First-principles data

Task: estimate the r²SCAN+D4 result for the (010) surface of LaPTe (Pnma) (10.1 Å film).
Answer: work function 4.04 eV

Task: estimate the DFT-PBEsol result for a substitutional Bi impurity at the Te site (Bi_Te) (next to 2 V and 1 Zr) in a sheet of Zr2VS4Te2 (1 in 6) (remark: doubtful).
Answer: work function 5.19 eV

Task: estimate the PBEsol+SOC result for a film, in (111) orientation, of MoO2 (about 8 Å thick, with Se for the outermost O).
Answer: work function 4.91 eV

Task: estimate the WC result for the (100) surface of AgCuAl (P21/m) (8.2 Å film).
Answer: work function 4.00 eV